Calculated properties

CaY<sub>2</sub>O<sub>4</sub> in No. 227, at 300 K
functional: r²SCAN
lattice thermal conductivity κ<sub>L</sub>: 17 W/(m·K)
κ<sub>L</sub> (isotopically pure): 17 W/(m·K)
κ<sub>L</sub> at 100 nm grain size: 7.6 W/(m·K)
lattice thermal diffusivity α<sub>L</sub>: 7.8 mm²/s
volumetric specific heat at constant volume: 2.15 MJ/(m³ K)
heat-capacity-weighted anharmonic linewidth (% of frequency): 1.3

CaCrP<sub>2</sub>O<sub>7</sub> in No. 2, at 300 K
functional: r²SCAN+U
lattice thermal conductivity κ<sub>L</sub>: 3.6 W/(m·K)
κ<sub>L</sub> (isotopically pure): 3.6 W/(m·K)
κ<sub>L</sub> at 100 nm grain size: 2.9 W/(m·K)
lattice thermal diffusivity α<sub>L</sub>: 1.6 mm²/s
volumetric specific heat at constant volume: 2.26 MJ/(m³ K)
heat-capacity-weighted anharmonic linewidth (% of frequency): 2.1

Sr<sub>2</sub>GaTaO<sub>6</sub> in No. 12, at 600 K
functional: r²SCAN
lattice thermal conductivity κ<sub>L</sub>: 2.6 W/(m·K)
κ<sub>L</sub> (isotopically pure): 2.6 W/(m·K)
κ<sub>L</sub> at 100 nm grain size: 2.5 W/(m·K)
lattice thermal diffusivity α<sub>L</sub>: 0.83 mm²/s
volumetric specific heat at constant volume: 3.17 MJ/(m³ K)
heat-capacity-weighted anharmonic linewidth (% of frequency): 7.0

CaAlSiN<sub>3</sub> in No. 4, at 600 K
functional: r²SCAN
a-axis lattice thermal conductivity: 9.1 W/(m·K)
κ<sub>lat</sub> (b axis): 11 W/(m·K)
phonon thermal conductivity parallel to c: 9.8 W/(m·K)